First-principles data

BaKAs (P-62m)
functional: N12
remark: without LO-TO splitting
top zone-centre optical mode: 164 cm⁻¹

t-elemental selenium
functional: MACE-MPA-0+D3(BJ) (machine-learned potential)
remark: without LO-TO splitting
top zone-centre optical mode: 206 cm⁻¹
expt.: highest zone-centre phonon = 237 cm⁻¹ (trigonal selenium, single crystal, A1, Raman)